DFT results

Formula & Symmetry & Method & Remark & Result \\
\hline
orthorhombic CaNb$_3$O$_6$ & Immm & r2SCAN+rVV10 & - & total magnetic moment per atom 0.00 μB/atom \\
tetragonal CaNb$_4$O$_6$(001) surface & P4/mmm & DFT (r2SCAN) & - & γ$_{surf}$ 1.09 J/m^2 \\
tetragonal Mo$_9$NiSi$_6$ & I-42m & r2SCAN, for the best-conducting or the mean polarisation & above a zero of ε1 at 0.28 eV that is too damped to count & lowest plasmon excitation energy (polarization-averaged or polarized along the best-conducting direction) 22.74 eV \\
TaBe & Cmcm & DFT (r2SCAN) & - & ρ 12.09 g/cm3; formation energy ΔE$_{cp}$ relative to the most competing phases 13 meV per atom; energy of cohesion 6.09 eV atom⁻¹; density of states at the Fermi level 0.60 per eV per atom \\
TbTiO$_3$F & #12 & HSEsol & - & formation energy from the elements -3.69 eV atom⁻¹ \\
tetragonal AsBaCdH & P4/nmm & r2SCAN+rVV10 & - & formation energy from the elements -0.78 eV atom⁻¹ \\
orthorhombic Hf$_3$N$_2$O$_3$ & Cmcm & hybrid DFT (HSE06) & - & volume 14.0 Å3/atom \\
Gd5C2Cl9 & P21/c & DFT (r2SCAN) & the magnetic order is undecided & total magnetic moment per atom 0.44 μB/atom \\